Calculated properties

clean Co(0001), surface Co atom (bonded to 9 Co, and to S of the adsorbate; 0.1 Å above the adsorbate-free surface's top heavy atom) beside reacted H2S (split into S (on Co) and 2 × H (on Co)), areal coverage of 1.19 per square nanometer by r²SCAN ΔSCF on r²SCAN+rVV10 geometries (remark: its calibration, in a metal, may not carry over; other products may be lower; about the mean of a spin-split line) => core-level Co 2p3/2 binding energy (from the Fermi level, calibrated to one measured line) 778.39 eV
acetic acid adsorbed on hydroxylated bixbyite Y2O3(111), with 3.1 bridging OH per nm², coverage 0.52 per nm², intact by RPBE-D3//r²SCAN+rVV10 (remark: not checked against measurements; at best metastable, as a reacted form is lower in r2SCAN+rVV10) => adsorption energy (negative if bound) -0.85 eV
CoMo2B2 (Immm, orthorhombic), (100) surface orientation, [010] transport direction, no grain boundaries, purely diffuse surface scattering by r²SCAN + a Boltzmann size-effect model (remark: not checked against measurements; its bulk resistivity comes from a calculation that missed its lab check) => thin-film resistivity at 295 K (5 nm thick) 23.7 μΩ cm, thin-film resistivity at 295 K (10 nm thick) 19.6 μΩ cm, thin-film resistivity at 295 K (20 nm thick) 17.6 μΩ cm
m-HfO2, hafnium-site vacancy, M_tot = 0 μ_B at q = -2, M_tot = 1 μ_B at q = -3, metastable state at q = -2 by HISS (remark: one charge is never the lowest (negative U); a lower electronic state was found; the carrier changes its orbital on the way; one vibration describes it poorly; the host also self-traps holes; such barriers missed their lab check, and real ones can be far lower) => classical capture barrier from the configuration-coordinate curves (hole capture at charge -3) 0.20 eV, Marcus capture barrier (hole capture at charge -3) 0.20 eV
amorphous In-Ga mixed oxide with a molar In-to-Ga ratio of 3:1, O atom (bonded to 4 In; to 3 In without the defect; 3.51 Å from the defect) at interstitial H (charge +1; as a hydroxyl; nearest metals In at 2.7 Å, In at 2.8 Å, In at 2.8 Å, In at 3.0 Å and In at 3.0 Å) by HSE06 on r²SCAN geometries (remark: such values missed their lab check; a learned potential made the glass; includes a lasting rearrangement of the glass) => quadrupole coupling C_Q of ¹⁷O 1.79 MHz
SiC (P63mc), interstitial Cu at the double Shockley stacking fault (6,2) on (0001), 4H polytype, Zhdanov numbers counted towards the Si face, charge +1, relative to its lowest site in the bulk on the polar fault's lower-energy side by PBEsol on rescaled r²SCAN geometries (VASP) (remark: not checked against measurements; uncertain by about 0.01 eV from the potential step across the fault) => site energy (2.2 Å from the fault's middle towards the anion face, beside 4 C) 0.048 eV, site energy (4.7 Å from the fault's middle towards the anion face, beside 4 C) 0.006 eV
CH2C(O)CHCCHC + O → CHC(O)CHCCHC + OH reaction with all species adsorbed on Ru(0001) by harmonic transition-state theory on optB88-vdW//rev-vdW-DF2 (remark: the same calculation in rev-vdW-DF2 missed its lab check on barriers) => log10 of the forward rate constant in s⁻¹ (200 °C, per site at unit coverages) -7.2, log10 of the forward rate constant in s⁻¹ (300 °C, per site at unit coverages) -3.6, log10 of the forward rate constant in s⁻¹ (400 °C, per site at unit coverages) -1.1, log10 of the backward rate constant in s⁻¹ (300 °C, per site at unit coverages) 4.8
periclase (MgO), pair made of a boron-on-magnesium substitution and an oxygen-site vacancy, charge +3, Cs symmetry, local vibrational mode: the highest of 4, mainly a stretch of O-B by HSE06 at r²SCAN's lattice (remark: its lab check passed, but had no case like this) => harmonic wavenumber 1208 cm-1
an isolated pair of neutral V and Zn atoms, lowest electronic state found, positive if the Zn end is positive by scalar-relativistic r²SCAN => dipole moment (2 Å apart) -0.80 D, dipole moment (2.2 Å apart) -0.92 D, dipole moment (2.4 Å apart) -0.98 D
clean W(110), MoCl5 adsorbed on a full inhibitor layer of methanesulfonic acid (bound by MeSO3H → CH3SO3* + ½ H2; 6.1 per nm²), simulation cell cross-section 1.48 nm² by r²SCAN+rVV10 (remark: the adsorbed precursor is ionized, so this holds only at about one per cell) => shortest distance from the molecule's Cl to an inhibitor's H 2.58 Å, height of the precursor's Mo above the undisturbed layer's top heavy atom 3.1 Å, net Bader charge of the adsorbed molecule -0.84 e
Si(311) slab (Fd-3m, cubic), 18.0 Å thick slab, stepped cut, 7.69 × 13.33 Å surface cell, γ = 73°, Si atom 1.20 Å below the topmost atom on one of the two faces by r2SCAN => Bader charge 0.10 e, shortest Si-Si distance 2.306 Å
the gas-phase reaction V(NEt2)4 → V(NHEt)(NEt2)3 + C2H4 by PBE0-D3(BJ) (remark: not checked against measurements) => reaction enthalpy at 298 K 88.9 kJ/mol, reaction entropy at 298 K and 1 bar 177 J/(mol K)